{"formula": "a-SiO₂ with 4.1 surface OH sites per nm²", "case": "band of the O-H stretch of hydrogen-bonded OH bonded to Si (the higher in wavenumber of 2 such; 2 modes per cell) at the reacting site after the step O-H* + SiMe3Cl → O-SiMe3* + HCl, 1.5 nm² cell", "xc": "rev-vdW-DF2", "remark": "such values missed their lab check in r2SCAN+rVV10; one small patch, and a learned potential made the glass; the product may have lower forms", "intensity-weighted band center in the harmonic approximation [cm⁻¹]": 3440}
{"formula": "Ru(0001), with a quarter layer of O in hcp hollows (2×2)", "case": "N atom (in C6H18N3Si; bonded to 2 C and Si; one of 3 alike) of reacted SiH(NMe2)3 (split into C6H18N3Si (on O) and H (on Ru)), coverage 0.99 per nm²", "xc": "r²SCAN ΔSCF on r²SCAN+rVV10 geometries", "remark": "not checked against measurements; other products may be lower", "initial-state part of the N 1s shift (relative to N bonded to 2 C and Si in gaseous SiH(NMe2)3, after adding the adsorbate-free surface's work function) [eV]": 2.13}
{"formula": "amorphous InGaZnO₄ with a low mass density of 4.75 g cm⁻³", "case": "O atom (bonded to 2 In, 1 Ga and 1 Zn at 1.85 to 2.47 Å), defect-free, quenched sample 1", "xc": "r²SCAN with semicore states", "remark": "such values missed their lab check; a learned potential made the glass", "¹⁷O quadrupole coupling constant (C_Q) [MHz]": -3.21}
{"formula": "diamond cubic Si", "sg": "Fd-3m", "case": "Ge on Si's site next to Se on Si's site, charge 0, atom: Si with 3 Si at 2.33 to 2.34 Å and 1 Se at 2.49 Å, 2.5 Å from the defect", "xc": "HSE06 ΔSCF on r²SCAN geometries", "remark": "such values missed their lab check; one k-point can split like atoms by about 0.3 eV; the frozen core may make Si's shifts 10 to 20% too large", "binding-energy shift of the Si 2p photoemission peak from its position in the defect-free material [eV]": 0.21}